DFT results

According to optB88-vdW, the LaFeSi₂(100) surface (space group Cmcm, #63) (t_film = 8.2 Å) has a net moment of 0.45 μB per atom.

According to r²SCAN, MnFeCo₆Ni₆ (space group P-6, #174) has a net moment of 1.48 μB per atom.

According to r2SCAN+rVV10, the CoCr₂Se₄(110) surface (space group C2/m, #12) (t_film = 3.4 Å) has a net moment of 1.00 μB per atom.

At the HSE06 level, the RuCo₄Ni₃(110) surface (space group Pmm2, #25) (t_film = 6.1 Å) shows a net moment of 1.52 μB per atom.

At the r²SCAN level, a (0001) film of V₃Ru₂Fe₂ (ca. 12 Å thick, in the ordered crystal's own setting, outermost Fe sites occupied by Cu) (remark: doubtful: the cells may be in different spin or electronic states, so their differences needn't come from the stated change) shows a net moment of 0.28 μB per atom.

According to PBEsol, the (11-20) surface of BaRhTeO6 (space group P312) (10.5 Å film) has a net moment of 0.00 μB per atom.

At the SCAN+rVV10 level, MgMnTeSe (space group Pmm2, #25) shows a net moment of 1.25 μB per atom.

According to vdW-DF2, KOsOCl₄ (space group C2/m, #12) (remark: doubtful) has a net moment of 0.00 μB per atom.

At the HISS level, the (11-20) surface of Ir2CoPt (space group R3m) (5.4 Å film) shows a net moment of 1.08 μB per atom.

At the PBEsol level, the B20 CrGe(001) surface (t_film = 9.4 Å) (remark: doubtful) shows a net moment of 0.36 μB per atom.

According to BEEF-vdW, WFe₅Al₄ (space group P4/mmm, #123) has a net moment of 0.12 μB per atom.

According to r2SCAN+rVV10, the MnSe₂O₅(001) surface (space group C2/c, #15) (t_film = 5.1 Å) has a net moment of 0.62 μB per atom.